Simulation summary

crystal  symmetry  system  theory  remark  result
Pd2As2O7  C2/m, no. 12  -  r2SCAN meta-GGA  -  incompressibility 59 GPa
Ge2AsTe3  Immm  -  r2SCAN+rVV10  -  Drude plasma energy ħΩ_p 6.23 eV; RMS Fermi velocity 8.90 ×10⁵ m/s; resistivity–mean free path product (ρλ) 12.5 ×10⁻¹⁶ Ω m²; min. plasma freq. 5.89 eV; largest principal value of ωp 6.66 eV; ρ0λ along the best axis 10.4 ×10⁻¹⁶ Ω m²
Y5Au2  C2/c, no. 15  -  r2SCAN meta-GGA  -  number of electrons in occupied 4d states per Y atom 2.1; barycentre of the filled part of the Y 4d band referenced to the Fermi energy -1.37 eV; number of electrons in occupied 5d states per Au atom 9.5; barycentre of the filled part of the Au 5d band referenced to the Fermi energy -5.19 eV
Bi2CoRuO8  Cmmm, no. 65  -  r2SCAN+U  -  absolute value of the spin moment μS at the Co site (SOC included) 2.51 μ_B; absolute value of the spin moment μS at the Ru site (SOC included) 1.21 μ_B
MgTiFe4  F-43m, no. 216  -  r2SCAN meta-GGA  -  cell volume per atom 14 Å³ per atom
BaAuZn2P  I4mm, no. 107  -  r2SCAN meta-GGA  -  average partial charge on barium by Bader partitioning 1.31 e; average partial charge on gold by Bader partitioning -0.97 e; average partial charge on zinc by Bader partitioning 0.39 e; average partial charge on phosphorus by Bader partitioning -1.13 e
Tl2PbThS4  P2/m  -  r2SCAN+rVV10 shifted to the HSE06 gap  -  computed onset–gap separation (E_onset − E_gap) 0.45 eV; direct absorption onset at α = 10 μm⁻¹ 3.13 eV; direct absorption coefficient at 589 nm 0.00 per μm; photovoltaic efficiency limit of a 0.5 μm film from direct optical transitions 13.2 %
MnInTiSe3  P21/m, no. 11  -  r2SCAN meta-GGA  -  separation of the two highest valence bands in the VBM spin channel 0.36 eV
Cs4ThO4  C2/m, no. 12  -  r2SCAN+rVV10  -  cell volume per atom 25 Å³ per atom
Sc2MgIr  P4/mmm, no. 123  -  r2SCAN meta-GGA  -  real dielectric function ε1(633 nm) -2.4; Im(ε) at 633 nm 15
V2W2Mo3  C2/m, no. 12  -  r2SCAN meta-GGA  -  mean Bader basin volume V_Bader of V 10.9 Å³; mean Bader basin volume V_Bader of W 18.1 Å³; mean Bader basin volume V_Bader of Mo 15.7 Å³
FeRuS2  P-4m2, no. 115  Ru-99 Moessbauer spectrometry  r2SCAN+rVV10  -  Ru Mössbauer isomer shift with respect to ruthenium metal -0.42 mm/s; quadrupole coupling eQV_zz at the Ru site 0.11 mm/s; EFG Vzz (Ru) 1.40 ×10²¹ V/m²; asymmetry parameter η of the Ru EFG tensor 0.00
AgSeBr4  C2/c, no. 15  -  r2SCAN+rVV10  -  EFG Vzz (Ag) 3.51 ×10²¹ V/m²; asymmetry parameter η of the Ag EFG tensor 0.40; EFG Vzz (Se) -57.5 ×10²¹ V/m²; asymmetry parameter η of the Se EFG tensor 0.01
GdPt2Si2  P4/nmm, no. 129  -  r2SCAN meta-GGA  -  interband imaginary permittivity ε″ at 3 eV 9.3; interband imaginary permittivity ε″ at 5 eV 8.8
BaAl2S4  P4/nbm  -  r2SCAN+rVV10  -  hydrostatic pressure coefficient of the energy gap 22.2 meV/GPa; computed band gap volume deformation potential -0.82 eV; computed direct-gap volume deformation potential aV -0.82 eV; bulk modulus of elasticity 37.1 GPa
MgMnP2O7  P-1  -  r2SCAN+U  -  mean Mn spin moment together with the spin it induces in its surroundings 5 μ_B
RbAcTiS4  P21/m, no. 11  -  r2SCAN+rVV10  -  energy above the convex hull 0.0 meV/atom; energy of cohesion 5.07 eV/atom; D_calc 4.02 g/cc; ΔEf with SOC -1.937 eV/atom
Sr4Cu2O7  P21/c  -  r2SCAN meta-GGA  -  number of electrons in occupied 3d states per Cu atom 9.0; band center ε_3d − E_VBM of occupied Cu states -2.91 eV; number of electrons in occupied 2p states per O atom 5.2; band center ε_2p − E_VBM of occupied O states -1.83 eV
CaCuF6  C2/m  -  r2SCAN meta-GGA  -  cell volume per atom 12 Å³ per atom
CaMgIn  P-62m, no. 189  -  r2SCAN meta-GGA  metallic, and in good metals electrons carry most of the heat  Pugh's ratio B/G 1.31; speed of sound (longitudinal) 4.61 km/s; transverse sound velocity 2.84 km/s; average elastic wave velocity vm 3.13 km/s; Debye temp. 311 K; minimum phonon thermal conductivity 0.64 W/mK
LaYPt2Ge4  Immm, no. 71  -  r2SCAN meta-GGA  -  EFG Vzz (La) 4.57 ×10²¹ V/m²; asymmetry parameter η of the La EFG tensor 0.09; absolute value of the nuclear quadrupole coupling constant of lanthanum 22.8 MHz; max. NQR freq. (La) 4.87 MHz; EFG Vzz (Y) -2.21 ×10²¹ V/m²; asymmetry parameter η of the Y EFG tensor 0.52
PtAsS4  C2/m  -  r2SCAN+rVV10  -  interband imaginary permittivity ε″ at 0.5 eV 0.12; interband imaginary permittivity ε″ at 0.75 eV 2.1; interband imaginary permittivity ε″ at 1 eV 3.5; interband imaginary permittivity ε″ at 1.25 eV 3.0; interband imaginary permittivity ε″ at 1.5 eV 5.8; interband imaginary permittivity ε″ at 2 eV 3.0
Y4Pd3Ga16  P4/mmm  -  r2SCAN meta-GGA  -  σ_abs/V for a small spherical nanoparticle in water at λ = 400–700 nm 11 μm²/μm³; σ_abs/V for a small spherical nanoparticle in water at λ = 700–1350 nm 3.2 μm²/μm³
Pd4Ag3Te  I4/mmm, no. 139  -  r2SCAN meta-GGA  -  DOS at the Fermi level 0.42 per eV per atom